triclinic ordered Zn0.4Cd0.6Se0.1S0.1Te0.8 (space group P1, no. 1) / LDA (remark: doubtful: it includes the strain energy of another functional's geometry) / energy of mixing from Zn2Cd3SeTe4 and Zn2Cd3STe4 in the Cm structure: 0.067 meV/atom